compound; space group; functional; computed band gap [eV]
Sn3Pb5O8; Cm, #8; HSE06 hybrid DFT; 2.52